Calculated properties

V2YK2RbO8 (P-3m1) was studied in HSE06, where its calculated band gap equals 4.98 eV. Within r²SCAN, Fe2AlGe (Pm-3m) is found to have a calculated band gap of 0.00 eV. Within HSE06, Dy5Rh2O12 (dysprosium rhodium oxide) (C2/m) (remark: 4f levels left out) is found to have a calculated band gap of 0.77 eV. Within HSE06, ErNa2SbTe4 (P2/m) (remark: 4f levels left out) is found to have a calculated band gap of 1.41 eV. the Ni-Sn compound Ni8Sn (I4/mmm) was studied in r²SCAN, where its calculated band gap equals 0.00 eV. OsBrCl6 (C2/c) was studied in HSE06, where its calculated band gap equals 1.76 eV. Within GW (G₀W₀@HSE06), ScTi2O5 (Cc) is found to have a calculated band gap of 1.72 eV. Within HSE06, KFeNp2S4 (potassium iron neptunium sulfide) (Cmcm) is found to have a calculated band gap of 0.85 eV. Within HSE06, In3Na3GeO8 (R-3m) is found to have a calculated band gap of 3.76 eV. Within HSE06, LiTl4AcO8 (lithium thallium actinium oxide) (R3m) is found to have a calculated band gap of 0.38 eV. Within HSE06, BaSi2O4(OH)2·2H2O (P21/c) is found to have a calculated band gap of 7.02 eV. AgPdBr3 (silver palladium bromide) (P-1) was studied in HSE06, where its calculated band gap equals 2.28 eV. Within HSE06, La4YSc3Se8 (lanthanum yttrium scandium selenide) (R-3m) is found to have a calculated band gap of 0.00 eV. Within r²SCAN, Cr2Cs3O8H (C2/m) is found to have a calculated band gap of 3.22 eV. Within HSE06, Bi2Ba6AsP (P21/c) is found to have a calculated band gap of 1.19 eV. Rb3Ag2CrF9 (rubidium silver chromium fluoride) (P-3m1) was studied in r2SCAN+U, where its calculated band gap equals 0.00 eV. RhSbSe (Pca21) was studied in HSE06, where its calculated band gap equals 1.17 eV. Within HSE06, 312 MAX phase Ti3GeC2 is found to have a calculated band gap of 0.00 eV. When it is measured, the band gap is 0 eV (MAX phase, a metal, no gap). TlYMgCl6 (thallium yttrium magnesium chloride) (P-31c) was studied in HSE06, where its calculated band gap equals 5.36 eV. Within HSE06, Na2LiAlAs2 (sodium lithium aluminum arsenide) (Cmce) is found to have a calculated band gap of 2.11 eV. HfRb2SeS2 (Cmcm) was studied in HSE06, where its calculated band gap equals 2.61 eV. Within HSE06, SrMg2CrH8 (strontium magnesium chromium hydride) (P-3m1) is found to have a calculated band gap of 1.22 eV. Within HSE06, KYCu2Sb2 (P-3m1) is found to have a calculated band gap of 0.00 eV. Within HSE06, Ba2HfIrO6 (Fm-3m) is found to have a calculated band gap of 0.00 eV.